DFT results

compound & space group & method & result \\
\hline
Ba₈Sr₆Ir & R3̄ & DFT-r2SCAN & nearest neighbours (Ba–Ir) 3.04 Å; nearest neighbours (Sr–Sr) 4.36 Å; nearest neighbours (Ba–Sr) 4.40 Å \\
LiCa2IO6 & P21/c & DFT-r2SCAN & nearest neighbours (I–O) 1.88 Å; nearest neighbours (Li–O) 2.11 Å; nearest neighbours (Ca–O) 2.35 Å \\